Simulation summary

With transition-state theory on optB88-vdW//r²SCAN+rVV10 (no better than guessing on published processes), we obtain for the initial uptake of PCl3 with no inhibitor on bare Si0.5Ge0.5(100), with buckled dimers (p(2×2)) versus amorphous SiO2 with 4.1 OH per nm² (precursor at 10 Pa) (remark: r2SCAN+rVV10 missed its lab check on sticking probabilities; first steps on ideal surfaces, not a film's selectivity; one patch of a glass that a learned potential made; the limits are for a further step that takes 1 s or no time; the slab has a lower form; this approach missed its lab check on selectivity; uptake on bare SiGe may be too high) a lower bound on the uptake rate ratio of bare SiGe to SiO2 at 600 °C (in orders of magnitude) of 5.9 and an upper bound on the difference in log10 uptake rate at 600 °C (bare SiGe minus SiO2) of 7.5.